{"formula": "MnCuAu2", "sg": "P4/mmm, #123", "xc": "r2SCAN meta-GGA", "average interband ε₂ between 800 and 2500 nm": 19}
{"formula": "CrFe7", "sg": "Fm-3m, #225", "xc": "r2SCAN meta-GGA", "free-carrier plasma frequency [eV]": 3.59, "vF,rms [×10⁵ m/s]": 2.72, "λ × ρ0 [×10⁻¹⁶ Ω m²]": 14.1, "charge-current spin polarization Pj [%]": 21}
{"formula": "BaSrAsBr", "sg": "R3m, #160", "xc": "r2SCAN+rVV10", "Vzz(Ba) [×10²¹ V/m²]": 3.19, "ηQ(Ba)": 0.00, "magnitude of e²qQ/h at the Ba site [MHz]": 18.2, "maximum barium nuclear quadrupole resonance (NQR) frequency [MHz]": 9.09, "Vzz(Sr) [×10²¹ V/m²]": 4.11, "ηQ(Sr)": 0.00}
{"formula": "BaAg2GeTeS3", "sg": "P1, #1", "xc": "r2SCAN+rVV10", "mean atomic volume [A^3/atom]": 25.4}